{"formula": "2H-MoTe2", "xc": "r2SCAN+rVV10", "average Bader volume per Mo atom [Å³]": 16.1, "average Bader volume per Te atom [Å³]": 30.5}
{"formula": "triclinic C24H26Co", "sg": "P-1, no. 2", "xc": "r2SCAN+rVV10", "average net Bader charge per Co atom [e]": 0.77, "average net Bader charge per C atom [e]": -0.06, "average net Bader charge per H atom [e]": 0.03}